C$_{18}$H$_{14}$O$_2$ (P-1) by r2SCAN+rVV10 shifted to the HSE06 gap → n(0) 1.92, clamped-ion dielectric permittivity ε(∞) 3.69, refractive index n (λ = 589 nm) 2.03, birefringence in the long-wavelength limit 0.499, double refraction for 589 nm light 0.625, Abbe number 9.4
Na$_3$SmMn$_3$O$_3$(AsO$_4$)$_3$ (P6$_3$/m) by r2SCAN+U → V$_{zz}$ at the Na nucleus -1.56 ×10²¹ V/m², EFG asymmetry (Na) 0.80, magnitude of the Na quadrupole coupling constant 3.91 MHz, highest ν$_{NQR}$(Na) 2.15 MHz, V$_{zz}$ at the Mn nucleus -2.15 ×10²¹ V/m², EFG asymmetry (Mn) 0.99
Ga2SeS2 (Imm2) by HSE06 → calculated energy band gap 1.66 eV
Tl$_2$TeBr$_6$ (P4/mnc) by r2SCAN+rVV10 → mass per unit volume 5.79 g/cm^3